HfCl in P4/nmm, No. 129, (001) surface by r2SCAN+D4 -> surface energy 0.1 J/m2
Ru2LiSi in Fm-3m, No. 225, (311) surface by r²SCAN -> surface energy 1.9 J/m2
TlCs2P7 in Cm, No. 8, (110) surface by r2SCAN+rVV10 (remark: perhaps lowered by a distortion) -> surface energy 0.3 J/m2
HgCu2SiTe2S2 in C2, No. 5, (101) surface by r²SCAN -> surface energy 0.3 J/m2
NaLaCd2Te2S2 in R-3m, (11-26) surface by r2SCAN+rVV10 (remark: perhaps lowered by a distortion) -> surface energy 0.6 J/m2
Zn2GeSiAs4 in Pc, No. 7, (110) surface by r²SCAN (remark: may be polar) -> surface energy 0.7 J/m2
CdTiN2 in Pna21, (100) surface by r²SCAN -> surface energy 1.6 J/m2
Hf3CaS6 in C2/m, No. 12, (131) surface by GGA-PBEsol -> surface energy 0.5 J/m2